Calculated properties

Q: What does DD-PBE0 on HSE06 geometries give for a Mg-site vacancy adjacent to Na replacing Mg in rock-salt magnesium oxide (charge -1, spin 1, about C2v symmetry, nucleus: Mg with 6 O at 2.02 to 2.17 Å, 2.17 Å from the atom with the most spin, mean of 2 alike) (remark: the isotropic part lacks core polarization)?
A: The ²⁵Mg isotropic hyperfine coupling constant is 2.07 MHz and the ²⁵Mg axial hyperfine parameter b (A∥ = a + 2b) is -0.54 MHz.